First-principles data

We ran rev-vdW-DF2 on the reaction CHCHCCHCHCHO* + O* → CHCHCCHCHCO* + OH* on Rh(100) (remark: this method missed its lab check) and found that its activation barrier from the separately adsorbed reactants is 1.12 eV.

We ran optB88-vdW//rev-vdW-DF2 on the reaction Mo(N(CH3)2)4* + H* → Mo(N(CH3)2)3* + HN(CH3)2* on Si-terminated Mo5Si3(110) (remark: the same calculation in rev-vdW-DF2 missed its lab check; a lower path, on which other bonds change too, may exist; a much lower path may exist) and found that its activation barrier from the separately adsorbed reactants is 2.21 eV.

We ran r²SCAN+rVV10//rev-vdW-DF2 on the reaction H2* + Cl* → HCl* + H* on Si-terminated PtSi(011) (axes b < a < c) precovered with 6.3 Cl per nm² (surface cell area 1.58 nm²) (remark: the same calculation in rev-vdW-DF2 missed its lab check on clean surfaces' barriers; the layer rearranges into a higher form than its reference, and a lower one may exist) and found that its activation barrier from the separately adsorbed reactants is 0.69 eV.

When the reaction Ti(CH3)Cl3* + H* → TiCl3* + CH4* on Al-terminated Al3Ti(110) precovered with 17.1 H per nm² (1.4 nm² cell) is calculated with optB88-vdW//rev-vdW-DF2 (remark: the same calculation in rev-vdW-DF2 missed its lab check on clean surfaces' barriers; the layer rearranges into a higher form than its reference, and a lower one may exist; the search may have missed a lower arrangement of the layer), the activation barrier from the separately adsorbed reactants is 0.68 eV.